{"formula": "IrSi (101)/TeO3 (0001)", "xc": "r2SCAN+rVV10", "remark": "this method failed a lab check: work of separation", "W_sep [J m⁻²]": 4.47}
{"formula": "Lu2O3 (110)/Sr2SnS4 (100)", "xc": "r2SCAN+rVV10", "W_sep [J m⁻²]": 0.784, "minimum interfacial distance [Å]": 2.30, "interface dipole barrier [eV]": 0.826}